The point defect N_C in Si2CGe (P6_3mc) (1-in-8 replacement) was studied in r²SCAN, where its D(E) averaged from about 0.4 eV below to about 0.4 eV above EF equals 0.192 states/eV per atom.